DFT results

With r2SCAN+rVV10, we obtain for Th2Bi in P4/nmm a formation energy per atom of -0.4 eV atom⁻¹. With r2SCAN+rVV10, we obtain for Na1 Se2 Tl1 in I-42d, tetragonal a formation energy per atom of -0.7 eV atom⁻¹. Calculations on Ba1 Co1 Cu1 O5 Y1 in P4/nmm, tetragonal with r²SCAN yield a formation energy per atom of -2.3 eV atom⁻¹. Calculations on Ga2 Mn1 S4 in Pna2<sub>1</sub>, orthorhombic with r²SCAN yield a formation energy per atom of -0.9 eV atom⁻¹. Calculations on Al1 Mg1 Mn2 Ni4 in P4/mmm, tetragonal with r²SCAN yield a formation energy per atom of -0.4 eV atom⁻¹. With r2SCAN+U, we obtain for AgMn3O6 in P2/m a formation energy per atom of -1.6 eV atom⁻¹. Calculations on Rb1 Te4 Y1 in P4/nbm, tetragonal with r2SCAN+rVV10 yield a formation energy per atom of -1.1 eV atom⁻¹. Calculations on CoScTe in P63mc with r²SCAN yield a formation energy per atom of -0.6 eV atom⁻¹. Calculations on As1 Br1 Zr1 in Pmmn, orthorhombic with r2SCAN+rVV10 yield a formation energy per atom of -1.2 eV atom⁻¹. With r2SCAN+D4, we obtain for O3 Sb1 Ta1 in F-43m, cubic a formation energy per atom of -2.2 eV atom⁻¹. Calculations on Al1 Os2 Zr1 in Fm-3m, cubic with r²SCAN yield a formation energy per atom of -0.5 eV atom⁻¹. Calculations on Mn4 Ni8 Y1 in P6/mmm, hexagonal with r²SCAN yield a formation energy per atom of -0.2 eV atom⁻¹. Calculations on Co1 Ga1 Rb2 S4 in C2, monoclinic with r²SCAN yield a formation energy per atom of -1.0 eV atom⁻¹. Calculations on Heusler Pd2ZrAl in Fm-3m with r²SCAN yield a formation energy per atom of -0.8 eV atom⁻¹. Calculations on As1 Cr2 Li1 O6 in R3, rhombohedral with r2SCAN+U yield a formation energy per atom of -2.1 eV atom⁻¹. With r²SCAN, we obtain for Fe4 Lu1 P2 in P4<sub>2</sub>/mnm, tetragonal a formation energy per atom of -0.6 eV atom⁻¹. Calculations on Co1 Na1 O4 Sn1 in P-6, hexagonal with r²SCAN yield a formation energy per atom of -1.6 eV atom⁻¹. Calculations on C1 Co2 Pr2 Si1 in Immm, orthorhombic with r²SCAN yield a formation energy per atom of -0.4 eV atom⁻¹. With r²SCAN, we obtain for C2 Ta1 Ti2 in P6<sub>3</sub>mc, hexagonal a formation energy per atom of -0.8 eV atom⁻¹. With r²SCAN, we obtain for Li7Ir in Fm-3m a formation energy per atom of 0.0 eV atom⁻¹. With r²SCAN, we obtain for F4 Rb1 Rh1 in C2/c, monoclinic a formation energy per atom of -2.3 eV atom⁻¹. With r²SCAN, we obtain for F6 Pt1 Re1 in C2/m, monoclinic a formation energy per atom of -1.8 eV atom⁻¹. Calculations on Mg1 Mn4 O8 in Cm, monoclinic with r2SCAN+U yield a formation energy per atom of -2.1 eV atom⁻¹. Calculations on Al2 Pb2 Sb2 Te3 in R-3m, rhombohedral with r2SCAN+rVV10 yield a formation energy per atom of -0.3 eV atom⁻¹. With r²SCAN, we obtain for Ba1 Hf1 O6 Sr1 Th1 in R3, rhombohedral a formation energy per atom of -3.6 eV atom⁻¹. Calculations on F3 Li1 Ni1 in R3c, rhombohedral with r²SCAN yield a formation energy per atom of -2.6 eV atom⁻¹. With PBE, we obtain for Mn5 O12 Zn3 in P1, triclinic a formation energy per atom of -1.6 eV atom⁻¹. With r²SCAN, we obtain for Be2 N2 Sr1 in I4/mcm, tetragonal (spin-unpolarized) a formation energy per atom of -1.2 eV atom⁻¹. Calculations on BaMg4SnAs2 in R-3m with vdW-DF-cx yield a formation energy per atom of -0.7 eV atom⁻¹. Calculations on Ge1 Pt1 Tb1 in Pnma, orthorhombic with PBE yield a formation energy per atom of -1.1 eV atom⁻¹. Calculations on Cr2 Ir1 Si2 V3 in Pmm2, orthorhombic with r²SCAN yield a formation energy per atom of -0.5 eV atom⁻¹. Calculations on Cs2 F6 La1 Rb1 in Fm-3m, cubic with PBE yield a formation energy per atom of -3.3 eV atom⁻¹.